Q: What does ωB97M-V//ωB97X-D3(BJ) give for the gas-phase dissociation Zn(OEt)⁻ → Zn + OEt⁻ (remark: not checked against measurements)?
A: The dissociation energy at 0 K is 1.23 eV.

Q: What does ωB97M-V//ωB97X-D3(BJ) give for the gas-phase dissociation Zn(allyl)2⁺ → Zn(allyl)⁺ + allyl (remark: not checked against measurements)?
A: The dissociation energy at 0 K is 1.69 eV.

Task: estimate the ωB97M-V//ωB97X-D3(BJ) result for the gas-phase dissociation SiCpH3⁺ → SiH3 + Cp⁺ (remark: not checked against measurements).
Answer: dissociation energy at 0 K 3.18 eV

Q: What does ωB97M-V//ωB97X-D3(BJ) give for loss of CO from gas-phase Fe(CO)(NO)2⁺ to form Fe(NO)2⁺ (remark: not checked against measurements; spin-contaminated)?
A: The dissociation energy at 0 K is 1.15 eV.